germanium tetrafluoride (GeF4) (I-43m); r²SCAN+D3(BJ); onset of strong absorption (10 per μm) 6.703 eV; reflectance at 589 nm 2.931 %; refractive index at 589 nm 1.413; extinction coefficient at 589 nm 0.000; refractive index at 193 nm 1.673; extinction coefficient at 193 nm 0.024
SnMgPb2S4 (R-3m); DFT-HSE06; density 5.981 g/cm³; mean distance to the nearest neighbour 2.836 Å; lattice constant a 4.046 Å; lattice constant c 40.29 Å; mean distance from the Mg site to its 6 nearest neighbours 2.708 Å
Ni5Pt4Co2Fe2 (Cm); PET-OMat-S (machine-learned potential) (remark: without LO-TO splitting); top optical phonon 267 cm⁻¹
Zn2HgMgS3Se (Cm); DFT-PBEsol; lowest optical phonon at the zone centre (negative if imaginary) 32.94 cm⁻¹
platinum pernitride (PtN2) (Pa-3); vdW-DF-cx; theoretical band gap 1.69 eV
CdCoO2 (P4/nmm); SOGGA (remark: not the ground state); energy of formation -0.69 eV per atom
Pt2Ni3Ru (P3m1), constrained to the RuNi3Cu2 lattice; DFT-PBEsol; net moment 0.22 μB per atom
SnFe5 (P-3m1), (0001) in-plane biaxial strain of -4.5%, no out-of-plane cell relaxation; DFT-PBEsol; net moment 1.70 μB per atom
La2GeBr2 (P-3m1); HSE06+D3(BJ); theoretical smallest direct gap 0.758 eV; hole mass (harmonic mean over directions) 0.731 m_e
Zr3InN2 (P63/mmc), at 16 GPa; TM; theoretical band gap 0.00 eV
RhFeReGe (F-43m); MACE-MPA-0 (machine-learned potential); energy of formation 0.25 eV per atom
Al5Mo (R32); TM; energy of formation -0.24 eV per atom
MoTiW2Se8 (Pmm2); DFT-HSE06; theoretical band gap 0.00 eV
Ag2TeBr6 (R-3); rev-vdW-DF2; volume 29.1 Å³ per atom
Fe3Co2Ni (P-3m1); EAM (force field); shear modulus (Hill average) 59.22 GPa; Young's modulus (Hill average) 158.9 GPa; elastic constant C11 294.2 GPa; elastic constant C12 120.9 GPa; elastic constant C13 86.84 GPa; elastic constant C33 330.0 GPa
Hf2ScN3 (P-3m1); DFT-PBEsol; lowest optical phonon at the zone centre (negative if imaginary) 109.7 cm⁻¹
Cd2Cu2Ca3P4 (P-3m1); evGW0@r²SCAN; theoretical smallest direct gap 1.370 eV
V2ErCs3O8 (P-3m1); DFT-PBEsol; net moment 0.21 μB per atom
tungsten disulfide (WS2) (P-6m2), at 2 gigapascals; HSE06+D3; lattice constant a 3.127 Å; lattice constant c 18.71 Å; density 7.793 g/cm³; mean distance to the nearest neighbour 2.385 Å; shortest distance from W to its first shell of neighbours 2.385 Å; longest distance from W to its first shell of neighbours 2.385 Å [experiment: WS2 (hexagonal, P63/mmc) at ambient pressure: density = 7.6 g/cm³ (298 K)]
Al2CuCoRu2Ti2 (P-4m2); DFT (LDA); elastic constant C33 290.9 GPa; elastic constant C44 117.5 GPa; Poisson's ratio (Hill average) 0.314; longitudinal speed of sound in a polycrystal 6.594 km/s; transverse speed of sound in a polycrystal 3.433 km/s; elastic Debye temperature 488.9 K
Ag7Pb3 (C2/m), at 10 GPa; DFT-r2SCAN; volume 18.7 Å³ per atom
AlInPSb (Pm); MACE-MPA-0 (machine-learned potential); elastic Debye temperature 261.6 K
Cs2MgClI3 (Immm); DFT-HSE06; theoretical band gap 4.09 eV
Ag2Mn3Rh (Amm2); DFT-PBEsol (remark: not the ground state); net moment 2.02 μB per atom